{"compound": "Ba3Sr3BiSb2Cl3", "space_group": "Cm", "method": "HISS", "calculated energy band gap [eV]": 1.77}